First-principles data

Within DFT-r2SCAN, the (110) surface of Nb8Sn (I4/mmm) (13.9 Å film) is found to have a work function of 4.54 eV. Within DFT-PBEsol, a cubic ZnRhZrMg(110) slab (F-43m, No. 216) (9.1 Å thick) is found to have a work function of 3.85 eV.